| Crystal | Space group | Theory | Result |
|---|---|---|---|
| tetragonal Al2PuAmO6 | I-42m | r2SCAN+U | DOS at the Fermi level 0.18 per eV per atom |
| orthorhombic TlCoPaS3 | Cmcm | r²SCAN | ΔH_f -1.19 eV/atom |
| VS2 | C2/m | r2SCAN+rVV10 | electric field gradient V_zz at V -5.14 ×10²¹ V/m²; asymmetry parameter η of the V EFG tensor 0.02; size of the V NMR quadrupolar coupling C_Q 6.47 MHz; highest NQR transition frequency for V 1.39 MHz |
| trigonal Sr2ZnMnO2S2 | P3m1 | r²SCAN | energy above hull (E_hull) 23 meV per atom; atomisation energy per atom 4.59 eV/atom; density 4.17 g/cm³ |